Computed values

r²SCAN+rVV10 predicts that amorphous aluminum titanium hafnium oxide (Al0.59Ti0.29Hf0.12O1.705) (remark: a learned potential made the glass) has a Cahill-Pohl lower limit to the thermal conductivity at 300 K of 1.2 W m-1 K-1, a glass-limit thermal conductivity from Cahill's formula for T ≫ ΘD of 1.5 W m-1 K-1, a vL of 6.53 km/s and a shear sound velocity of 3.45 km/s. r²SCAN+rVV10 predicts that a-Te-Sb-Ge-In (23 at.% Sb, 6 at.% Ge and 6 at.% In, balance Te) (remark: a learned potential made the glass) has a mass density (ρ) of 5.768 g cm⁻³, an E-modulus of 22.619 GPa, a ⟨CN⟩ of 2.780, a mean bond distance of 2.863 Å and a ΔEf of -0.032 eV atom⁻¹. r²SCAN+rVV10 predicts that a-ITO (Sn:In = 57:43) (remark: a learned potential made the glass) has a mass density (ρ) of 6.65 g cm⁻³. r²SCAN+rVV10 predicts that a-Al33Si10.4O29.5N27.2 (remark: a learned potential made the glass; this method failed its lab check; its conductivities tend to be low) has an Allen-Feldman thermal conductivity at 300 K of 1.44 W m-1 K-1 and a heat diffusivity at 300 K of 0.620 mm²/s.